## Ti-doped antipolar orthorhombic Pbca ZrO₂ with 6.25% of the cation sites occupied by Ti, stress-free, one quasi-random Zr30Ti2O64 cell
HSE06 on r2SCAN+rVV10 geometries results
remark: not checked against measurements
calculated band gap (counting any defect levels): 4.7 eV

## Cl loss from RhCl(OH)⁺ to give Rh(OH)⁺ in the gas phase
ωB97M-V//ωB97X-D3(BJ) results
remark: not checked against measurements; a ground state's spin is unsure
E_diss at 0 K: 2.05 eV

## isolated K⁰–Ta⁰ atom pair, lowest electronic state found, head-on collision, by centre-of-mass energy
scalar-relativistic MP2 results
remark: not checked against measurements; lacks spin-orbit coupling, which matters here
minimum approach distance at an energy of 10 eV: 1.661 Å
minimum approach distance at an energy of 30 eV: 1.381 Å
minimum approach distance at an energy of 100 eV: 1.081 Å

## bixbyite In₂O₃, fluorine at an interstitial site (Fᵢ), in its lowest form at each charge
HSE06 hybrid DFT results
remark: not checked against measurements
Ω_rel at q = 0: 8.3 Å^3

## gaseous HfCl2(NH2)2
PBE0-D3(BJ) results
r(Hf-Cl) between the central atom and the ligand: 2.343 Å
r(Hf-N) between the central atom and the ligand: 1.999 Å
IAO charge on the central Hf: 1.37 e
q_Bader(Hf), central atom: 2.48 e

## gaseous InCl(OEt)⁻, singlet, anion of: chloro(ethoxo)indium
ωB97X-D3(BJ) results
distance between In and Cl: 2.578 Å
distance between In and O: 2.096 Å
∠Cl–In–O: 96 deg

## amorphous SiO₂ with 4.1 OH/nm², reaction [C4H6O2]H* + RuO4 → [C4H6O2]ORuO2(OH)* at a full inhibitor layer of butanoic acid (bound by nPrCOOH + OH* → C4H7O2* + H2O; 3.4 per nm²), less one molecule per cell,, 1.45 nm² cell
r2SCAN+rVV10 results
remark: not checked against measurements; one patch of a glass that a learned potential made; the slab has a lower form
saddle-point energy relative to the isolated reactants: 0.63 eV
reaction barrier from the adsorbed state: 1.21 eV
ΔE, separated reactants → adsorbed products: -1.09 eV

## CHF₃ on p(2×2)-O/Ir(111), 0.25 ML O in fcc hollows, coverage 0.98 per nm², intact
vdW-DF2 results
remark: not checked against measurements
adsorbate binding energy Eb (more negative = stronger binding): -0.26 eV

## rocksalt-structured ZnO with substitutional Ca at a cation fraction of 4.17%, stress-free, one quasi-random Zn46Ca2O48 cell
DFT (PBEsol) results
remark: the same calculation in r2SCAN+rVV10 missed its lab check
E − Ewz: 201.1 meV per formula unit

## bare TiN(100), reaction PhSH → SPh* + H* (by S-H scission, on the surface's metal atoms; PhSH = benzenethiol), 1.16 nm² cell
rev-vdW-DF2//r2SCAN+rVV10 results
remark: not checked against measurements
energy of the adsorbed products relative to the separated reactants, with surface annealing: -1.65 eV

## zinc blende AlN with Y on 25% of the cation sites, stress-free, one quasi-random Al36Y12N48 cell
HSE06 on r2SCAN+rVV10 geometries results
remark: not checked against measurements
valence band offset relative to the wurtzite phase (anion-aligned): -0.05 eV
conduction band minimum relative to that of the wurtzite phase, anion-aligned: -0.42 eV

## TiSi₂ (Cmcm), interstitial silicon (Siᵢ)
DFT (PBEsol) results
remark: not checked against measurements
effective formation energy at 300 °C and exact stoichiometry: 4.37 eV

## RuAl (Pm-3m), isolated [100] wire in vacuum, 0.58 nm in diameter,, 6 atoms per repeat, as Al3Ru3, 300 K, current along the wire
RPBE on rescaled r2SCAN geometries results
remark: not checked against measurements
ballistic Landauer conductance: 4.85 G₀
conductance per unit cross-section in the ballistic limit: 1.37 ×10¹⁵ S/m²
ballistic conductance per area normalized to the bulk value: 1.11
conductivity relative to bulk at the same constant relaxation time: 0.858
G↑/(G↑ + G↓) in the ballistic limit (↑ = majority spin): 36 %

## NbReSi (Ima2), r2SCAN structure, axes c < a < b
r2SCAN with spin–orbit coupling results
G/A (ballistic) across (111): 0.199 ×10¹⁵ S/m²

## reaction Rh(cod)(Cp)* → Rh(cyclo[CH2CH2CHCHCH2CHCHCH])(Cp)* + H* on Rh(211), cod: 1,5-cyclooctadiene
rev-vdW-DF2 results
remark: this method puts whole depositions too far uphill
reaction energy at infinite separation of the adsorbed species: -1.21 eV

## TaNi2Te3 (P21/m), r2SCAN structure, axes b < a < c
PBEsol + Boltzmann transport with a constant relaxation time results
remark: the same calculation in r2SCAN missed its lab check on Hall coefficients for a constant mean free path; without dispersion, so weakly bound layers or chains may lie too far apart; the mean Hall coefficient's sign depends on the scattering that is assumed; so anisotropic that a polycrystal's value can lie far from the mean
orientation-averaged normal Hall coefficient at 295 K (low field, negative for n-type conduction): -9.86 ×10⁻¹⁰ m³/C

## organosilica glass (SiCOH) with Si:CH3 = 3:1 (model composition Si₃₀C₁₀O₅₅H₃₀), reaction Si-CH3 + H2 → Si-H + CH4 of one molecule with one Si-CH3 bond, at one 1.83 Å bond picked as typical, with the attacked Si bonded to 3 O and 1 C, and the leaving C to 3 H and 1 Si at angles of 110°, 111° and 112° to the bond
r2SCAN on r2SCAN+rVV10 geometries results
remark: not checked against measurements; the glass is a bond-switching model
initial-state energy (molecule next to the bond) referenced to the free gas and the bare glass: 0.07 eV

## vapor-phase NH₃ addition to MoO₂I₂ producing Mo(NH₂O)(OH)I₂
r2SCAN-D4//ωB97X-D3(BJ) results
remark: not checked against measurements
enthalpy of reaction at 298 K: 212.7 kJ mol⁻¹

## H_i in a-In-Ga-Zn-O (In:Ga:Zn = 1:1:2), mean over samples
DD-PBE0 results
remark: a learned potential made the glass; not checked against measurements
charge transition level ε(+1/-1) below the CBM using the lowest-energy site of each charge state (-1 state restricted to the hydride): -0.38 eV

## gas-phase dissociative electron attachment e⁻ + InCl(NMe2) → InCl + NMe2⁻
PBE0-D3(BJ)//ωB97X-D3(BJ) results
remark: not checked against measurements
0 K thermochemical limit for the reaction: 0.13 eV

## hydroxylated monoclinic ZrO₂(-111) with 4.5 μ-OH per nm², after adsorbing 4.5 HCl/nm², 1.33 nm² cell
HSE06//r2SCAN+rVV10 results
remark: a rebuilt layer, which a real surface needn't reach
modification-induced vacuum level shift, measured against the potential deep inside the slab: 1.68 eV

## product-side complex on the gas-phase ligand-exchange pathway from TiBr₄ + Zn(C₂H₅)₂ to Ti(C₂H₅)Br₃ + Zn(C₂H₅)Br, singlet
PW6B95-D3(BJ)//ωB97X-D3(BJ) results
remark: not checked against measurements
enthalpy minus the summed enthalpies of the isolated reactants, all at 298 K: -80.9 kJ mol⁻¹

## amorphous hydrogenated silicon carbonitride (a-SiCN:H) containing 39 at.% hydrogen (Si₃₆N₂₂C₂₈H₅₄ model), reaction Si-H + H2 → Si-H + H2 of one molecule with one Si-H bond, at one 1.5 Å bond picked as typical, with the attacked Si bonded to 1 H, 1 N and 2 C, and the leaving H to 1 Si
rev-vdW-DF2 on r2SCAN+rVV10 geometries results
remark: barely checked against measurements; the glass is a bond-switching model; other bonds change too; probably about 0.2 eV too low, to judge by coupled cluster on molecules
TS energy (relative to the isolated molecule and bare glass): 2.51 eV
transition-state energy above the molecule's lowest state beside the bond: 2.61 eV

## Σ7 (321)[-111] symmetric tilt grain boundary in bcc Fe
r2SCAN meta-GGA results
remark: this method missed its lab check; r2SCAN probably overstates its magnetism
γGB: 1.232 J m-2
grain boundary excess volume per unit area: 0.16 Å